DFT results

Task: estimate the rVV10 result for HfMn2Ga5 (I4/mmm) (no spin) (remark: doubtful: it includes the strain energy of another functional's geometry).
Answer: E − E$_{FM}$ (FM-initialized reference) 531.5 meV per Mn atom

Task: estimate the PBEsol+DMFT result for LaMnRuP$_2$ (lanthanum manganese ruthenium phosphide) (C2).
Answer: maximum long-time d-shell magnetic moment in the paramagnetic phase 0.462 μB, maximum equal-time d-shell moment 1.962 μB and quasiparticle mass enhancement 1.260

Task: estimate the M06-2X result for HfSn$_3$S$_7$Se (R3m) (-1.6% biaxial strain in the (0001) plane).
Answer: calculated smallest valence-to-conduction band gap at the same k-point 4.021 eV

Task: estimate the PET-OMat-S (machine-learned potential) result for Fe$_2$CrCSn (P4/mmm).
Answer: elastic stiffness c44 75.71 GPa and Poisson's ratio from the Hill-averaged bulk and shear moduli 0.223